| Crystal | Space group | Theory | Hill shear modulus [GPa] | Young's modulus (Voigt–Reuss–Hill average) [GPa] | Elastic modulus C11 [GPa] | Elastic modulus C12 [GPa] | Elastic modulus C13 [GPa] | Elastic modulus C33 [GPa] |
|---|---|---|---|---|---|---|---|---|
| AuFe4GeC2 | No. 187 | SevenNet-0 (machine-learned potential) | 45.51 | 126.5 | 283.0 | 175.4 | 129.0 | 291.4 |
| ordered In0.6Ga0.4N | No. 119 | MACE-MPA-0 (machine-learned potential) | 56.82 | 147.6 | 217.2 | 46.38 | 100.4 | 171.5 |